When the reaction NH3(g) → NH2* + H* (dissociative adsorption) at two neighbouring rebonded atoms at a step's foot (bare Si and bare Si) on otherwise H-covered Si(001)-(2×1) with SB steps (rebonded) (cell cross-section 4.73 nm² parallel to the surface) is calculated with HSE06-D3(BJ)//r2SCAN+rVV10 (remark: not checked against measurements), the adsorption energy before reaction (negative if bound) is -1.38 eV and the reaction energy (from the separated reactants to the product) is -2.50 eV.
We ran HSE06-D3(BJ)//r2SCAN+rVV10 with a ωB97M-V cluster correction on the etch step (*O)SiF3 + H2(g) → *OH + SiHF3(g) (H2 breaking the last Si-O back bond; once the site has reacted with 2 HF) on (101) surface of α-cristobalite SiO<sub>2</sub> with a single-silanol density of 4.9 nm⁻² (computational cell spanning 1.63 nm² in the surface plane) (remark: not checked against measurements) and found that its adsorption energy before reaction (negative if bound) is -0.08 eV, its reaction energy (from the separated reactants to the separated products) is 1.20 eV, its reaction energy (from the separated reactants to the adsorbed products, before desorption) is 0.94 eV and its desorption energy of the gaseous product is 0.25 eV.
When the reaction N-H* + HfCp(NMe2)3 → N-Hf(C5H5)(NMe2)2* + HNMe2 (first ligand exchange) on β-Si<sub>3</sub>N<sub>4</sub>(0001) with mixed NH<sub>2</sub> (6.0 per nm²) and NH (6.0 per nm²) termination (cell cross-section 1.50 nm² parallel to the surface) is calculated with r2SCAN+rVV10 (remark: not checked against measurements), the adsorption energy before reaction (negative if bound) is -0.89 eV, the reaction energy (from the separated reactants to the separated products) is -0.42 eV, the reaction energy (from the separated reactants to the separated products, at the best site found) is -0.50 eV and the reaction energy (from the separated reactants to the adsorbed products, before desorption) is 0.01 eV.
When the etch step (*Ge)3GeH + HCl(g) → (*Ge)3GeCl + H2(g) (HCl replacing H) on Ge(111) with a monolayer of H (one on each outermost Ge atom) (computational cell spanning 1.25 nm² in the surface plane) is calculated with HSE06-D3(BJ)//r2SCAN+rVV10 (remark: not checked against measurements), the adsorption energy before reaction (negative if bound) is -0.18 eV, the reaction energy (from the separated reactants to the separated products) is -0.70 eV, the reaction energy (from the separated reactants to the adsorbed products, before desorption) is -0.75 eV and the desorption energy of the gaseous product is 0.05 eV.
We ran ωB97M-V//r2SCAN+rVV10 with a CCSD(T) cluster correction on the reaction H(g) + Cl* → HCl(g) (abstraction by a radical) at a surface C atom on 4H-SiC(000-1), otherwise H-terminated (neighbouring C site occupied by H, cell area 0.98 nm²) (remark: not checked against measurements) and found that its adsorption energy before reaction (negative if bound) is 0.00 eV, its reaction energy (from the separated reactants to the separated products) is -0.76 eV, its reaction energy (from the separated reactants to the adsorbed products, before desorption) is -0.95 eV and its desorption energy of the gaseous product is 0.19 eV.
When the ligand transfer F* + Si(CH3)4 → CH3* + SiF(CH3)3, which hands CH3 to a top Sn atom (originally bonded to 6 F) on SnF4(001) (1.65 nm² cell) is calculated with r2SCAN+rVV10 (remark: not checked against measurements), the adsorption energy before reaction (negative if bound) is -0.32 eV and the reaction energy (from the separated reactants to the separated products) is -1.53 eV.
When the reaction B2H6(g) → BH3* + BH3(g) (dissociative adsorption) at two bonded surface atoms (bare Ge and bare Ge) on otherwise hydrogen-covered silicon (110) surface (cell cross-section 1.25 nm² parallel to the surface) is calculated with RPBE//r2SCAN+rVV10 (remark: not checked against measurements), the adsorption energy before reaction (negative if bound) is 0.19 eV, the reaction energy (from the separated reactants to the separated products) is 1.27 eV and the reaction energy (from the separated reactants to the separated products, at the best site found) is 1.25 eV.
When the ligand transfer F* + SiCl4 → Cl* + SiFCl3, which hands Cl to a top In atom (originally bonded to 3 O and 3 F) on fluorinated In<sub>2</sub>O<sub>3</sub>(111) surface of the bixbyite phase at a F coverage of 3.4 nm⁻² (simulation cell with a 1.78 nm² cross-section parallel to the surface) is calculated with r2SCAN+rVV10 (remark: not checked against measurements), the adsorption energy before reaction (negative if bound) is -0.50 eV, the reaction energy (from the separated reactants to the separated products) is -0.93 eV, the reaction energy (from the separated reactants to the adsorbed products, before desorption) is -1.49 eV and the desorption energy of the gaseous product is 0.57 eV.
We ran rev-vdW-DF2//r2SCAN+rVV10 on the reaction BH3(g) → BH2* + H* (dissociative adsorption; BH2 goes to the Ge atom and H to the Ga atom) at the two atoms of one dimer (bare Ge and bare Ga) on clean (001) surface of germanium with 2×1 periodicity (cell cross-section 2.56 nm² parallel to the surface) (remark: not checked against measurements) and found that its adsorption energy before reaction (negative if bound) is -1.28 eV, its reaction energy (from the separated reactants to the product) is -0.73 eV and its reaction energy (from the separated reactants to the product, at the best site found) is -1.21 eV.
When the etch step *HfCl3 + HF(g) → *HfCl3-F + H (on 1 O) (HF splitting its H-F bond) on chlorinated m-HfO<sub>2</sub>(-111) with 2.3 terminal and 6.9 bridging Cl per nm² (simulation cell with a 1.31 nm² cross-section parallel to the surface) is calculated with r2SCAN+rVV10 (remark: not checked against measurements; includes the strain of a crowded layer), the adsorption energy before reaction (negative if bound) is -0.38 eV, the reaction energy (from the separated reactants to the product) is 0.29 eV and the energy of the same dissociation (from the separated reactants to its lowest product found, which may be bonded otherwise than in the equation) is -0.54 eV.
We ran HSE06-D3(BJ)//r2SCAN+rVV10 on the reaction H2(g) + Cl* → H* + HCl(g) (exchange with a surface group; the two bonds swap partners) at a surface Si atom on Cl-covered Si<sub>0.75</sub>Ge<sub>0.25</sub>(001)-2×1, coherently strained to Si (−1.0% in-plane strain) (cell cross-section 2.36 nm² parallel to the surface) (remark: not checked against measurements; one random arrangement of the alloy) and found that its adsorption energy before reaction (negative if bound) is -0.05 eV, its reaction energy (from the separated reactants to the separated products) is 0.74 eV, its reaction energy (from the separated reactants to the adsorbed products, before desorption) is 0.53 eV and its desorption energy of the gaseous product is 0.21 eV.